Computed values

We ran LAK on r2SCAN geometries on an In atom (bonded to 6 O; 2.88 Å from the defect) at interstitial H (charge +1; as a hydroxyl; nearest metals In at 2.4 Å, In at 2.7 Å, Zn at 2.8 Å, Ga at 2.8 Å and In at 2.9 Å) in InGaZnO$_{4}$ with an amorphous structure (remark: such values missed their lab check, which had only other elements; a learned potential made the glass; the sign means little, as η is near 1) and found that its nuclear quadrupole interaction constant C_Q(¹¹⁵In) is -201 MHz.